| crystal | space group | functional | result |
|---|---|---|---|
| SrMg5Ir2 | #71 | r2SCAN | electric field gradient V_zz at Ir -3.77 ×10²¹ V/m²; asymmetry parameter of the electric field gradient at Ir 0.90 |
| Y4IrSi3 | #25 | r2SCAN | electric field gradient V_zz at Ir -24.9 ×10²¹ V/m²; asymmetry parameter of the electric field gradient at Ir 0.50; Ir NQCC (absolute value) 491 MHz; max. NQR freq. (Ir) 256 MHz |
| Ca2CoIrO6 | P21/c | r2SCAN+U | electric field gradient V_zz at Ir 2.31 ×10²¹ V/m²; asymmetry parameter of the electric field gradient at Ir 0.42; Ir NQCC (absolute value) 45.5 MHz; max. NQR freq. (Ir) 23.4 MHz |
| CrNi14Ir | #38 | r2SCAN | electric field gradient V_zz at Ir 10.8 ×10²¹ V/m²; asymmetry parameter of the electric field gradient at Ir 0.18 |
| Hf2MnAu | #123 | r2SCAN | electric field gradient V_zz at Au -18.3 ×10²¹ V/m²; asymmetry parameter of the electric field gradient at Au 0.00; Au NQCC (absolute value) 242 MHz; max. NQR freq. (Au) 121 MHz |
| Na4HgBr4 | #87 | r2SCAN+rVV10 | electric field gradient V_zz at Hg -2.14 ×10²¹ V/m²; asymmetry parameter of the electric field gradient at Hg 0.00 |
| Fe2NiAuN | P4/mmm | r2SCAN | electric field gradient V_zz at Au -1.39 ×10²¹ V/m²; asymmetry parameter of the electric field gradient at Au 0.75; Au NQCC (absolute value) 18.4 MHz; max. NQR freq. (Au) 10.0 MHz |
| Ba8NiAgAu2 | #10 | r2SCAN | electric field gradient V_zz at Au 4.70 ×10²¹ V/m²; asymmetry parameter of the electric field gradient at Au 0.81; Au NQCC (absolute value) 62.2 MHz; max. NQR freq. (Au) 34.4 MHz |